Computed values

| Crystal | Method | Minimum adsorbate–surface C–Mo distance [Å] | d(C–H) in the adsorbate [Å] | Longest carbon-carbon bond length in the adsorbate [Å] |
|---|---|---|---|---|
| CHCCHCCH adsorbed on Mo(110) | rev-vdW-DF2 | 2.16 | 1.10 | 1.46 |